Formula; Symmetry; Theory; Heat of formation [eV per atom]
Zn3In2Te6 (zinc indium telluride); #5; r2SCAN+rVV10; -0.5